{"compound": "fcc Cu Σ3(112)[1-10] symmetrical tilt grain boundary with F solute", "system": "X_Cu substitutional at the GB, distance to GB plane 0.9 Å, one X atom per 0.63 nm²", "method": "r2SCAN", "remark": "this method missed its lab check", "energy change on moving the solute from a substitutional site in bulk Cu to the segregation site [eV]": -0.39}